At the r2SCAN+rVV10 level, amorphous Si23As17Te60 (remark: a learned potential made the glass; this method failed its lab check; its conductivities tend to be low) shows a kAF (T = 100 K) of 0.108 W/mK, a kAF (T = 150 K) of 0.113 W/mK, a kAF (T = 200 K) of 0.115 W/mK, a kAF (T = 250 K) of 0.116 W/mK, a kAF (T = 400 K) of 0.118 W/mK and a kAF (T = 500 K) of 0.118 W/mK. At the r2SCAN+rVV10 level, glassy Ge18Se38Te44 (remark: a learned potential made the glass; this method failed its lab check; its conductivities tend to be low) shows a kAF (T = 100 K) of 0.120 W/mK, a kAF (T = 150 K) of 0.125 W/mK, a kAF (T = 200 K) of 0.127 W/mK, a kAF (T = 250 K) of 0.128 W/mK, a kAF (T = 400 K) of 0.129 W/mK and a kAF (T = 500 K) of 0.129 W/mK. At the r2SCAN+rVV10 level, amorphous Ta67Bi17Si16 oxide (remark: a learned potential made the glass; this method failed its lab check; its conductivities tend to be low) shows a kAF (T = 600 K) of 0.734 W/mK. At the r2SCAN+rVV10 level, amorphous Si73H27 at 2.090 g/cm³ (remark: a learned potential made the glass; this method failed its lab check; its conductivities tend to be low) shows a kAF (T = 100 K) of 0.346 W/mK, a kAF (T = 150 K) of 0.443 W/mK, a kAF (T = 200 K) of 0.501 W/mK, a kAF (T = 250 K) of 0.536 W/mK, a kAF (T = 400 K) of 0.586 W/mK and a kAF (T = 500 K) of 0.600 W/mK. At the r2SCAN+rVV10 level, glassy Si0.77Zn0.23O1.77 (remark: a learned potential made the glass; the cells have voids; this method failed its lab check; its conductivities tend to be low) shows a kAF (T = 600 K) of 0.955 W/mK. At the r2SCAN+rVV10 level, glassy Si0.89Al0.11OxNy (N/(N+O) = 0.39) (remark: a learned potential made the glass; this method failed its lab check; its conductivities tend to be low) shows a kAF (T = 600 K) of 1.42 W/mK. At the r2SCAN+rVV10 level, glassy Ga0.54In0.26Zn0.2O1.4 (remark: a learned potential made the glass; this method failed its lab check; its conductivities tend to be low) shows a kAF (T = 100 K) of 0.456 W/mK, a kAF (T = 150 K) of 0.595 W/mK, a kAF (T = 200 K) of 0.687 W/mK, a kAF (T = 250 K) of 0.750 W/mK, a kAF (T = 400 K) of 0.848 W/mK and a kAF (T = 500 K) of 0.878 W/mK. According to r2SCAN+rVV10, amorphous As26Se69S5 (remark: a learned potential made the glass; this method failed its lab check; its conductivities tend to be low) has a kAF (T = 600 K) of 0.144 W/mK.